Calculated properties

PBE gives pseudobrookite-type MgTi2O5 (biaxially strained by +2% in the (001) plane) a strain-induced change in total energy of 9.463 meV per atom and a direction-averaged in-plane stress σ_ip (positive for tension) of 6.599 GPa.
PET-MAD-S 1.6 (machine-learned potential) predicts that α-quartz SiO2 in P3221 (-1% uniaxial strain parallel to [11-20]) has a strain-induced change in total energy of 0.281 meV per atom and a uniaxial normal stress (compression negative) of -0.736 GPa.